1. (101) Ba$_2$La$_4$Sb$_3$O$_2$ surface [I4/mmm], d$_{slab}$ = 4.8 Å: HSE (remark: doubtful: it includes the strain energy of another functional's geometry) surface energy 0.6 J/m2
2. (110) chalcopyrite BeGeAs$_2$ surface, d$_{slab}$ = 3.8 Å: MS2 (remark: doubtful: it includes the strain energy of another functional's geometry) surface energy 0.8 J/m2
3. Sr2NiGe2 [C2/m], (010) surface, 6.4 Å film: r²SCAN surface energy 0.9 J/m2
4. (010) AgTl$_2$CrCl$_6$ surface [C2/m], d$_{slab}$ = 10.3 Å: PET-OMat-S (machine-learned potential) surface energy 0.1 J/m2
5. BaIrRh2In4 [R-3m], (10-10) surface, 5.2 Å film: r²SCAN surface energy 1.0 J/m2
6. (10$\bar{1}$0) ScHfP$_2$ surface [R$\bar{3}$m], d$_{slab}$ = 5.3 Å: MS0 (remark: doubtful: it includes the strain energy of another functional's geometry) surface energy 2.0 J/m2
7. (010) Ag$_5$Cu$_4$ surface [Fmmm], d$_{slab}$ = 6.1 Å: PET-MAD-S 1.6 (machine-learned potential) surface energy 1.2 J/m2
8. (11$\bar{2}$0) IrCo$_2$Ni surface [P$\bar{6}$m2], d$_{slab}$ = 3.9 Å: DFT-LDA (remark: doubtful: it includes the strain energy of another functional's geometry) surface energy 3.4 J/m2
9. (11$\bar{2}$0) RaGaAs surface [P3m1], d$_{slab}$ = 13.1 Å: HISS (remark: doubtful: it includes the strain energy of another functional's geometry) surface energy 0.4 J/m2
10. (010) MgPb$_3$S$_3$Se surface [Cm], d$_{slab}$ = 8.2 Å: MACE-MPA-0 (machine-learned potential) surface energy 0.2 J/m2
11. Pb3SSe2 [P21/m], (100) surface, 14.8 Å film: WC (remark: doubtful: it includes the strain energy of another functional's geometry) surface energy 0.5 J/m2
12. (001) SnO$_2$ surface [Fd$\bar{3}$m], d$_{slab}$ = 9.0 Å: rigid-ion Morse (force field) surface energy 1.3 J/m2
13. SrNi2Ge [R-3m], (11-20) surface, 8.2 Å film: HSE (remark: doubtful: it includes the strain energy of another functional's geometry) surface energy 1.2 J/m2
14. Ba2Pt2Al [R-3m], (10-10) surface, 3.8 Å film: r²SCAN (remark: doubtful: it includes the strain energy of another functional's geometry) surface energy 0.5 J/m2
15. (11$\bar{2}$0) K$_2$Hg$_2$AsSb surface [P3m1], d$_{slab}$ = 4.7 Å: PET-OMat-S (machine-learned potential) surface energy 0.2 J/m2
16. (10$\bar{1}$1) Lu$_2$O$_3$ surface [R$\bar{3}$c], d$_{slab}$ = 9.2 Å: HSE surface energy 1.8 J/m2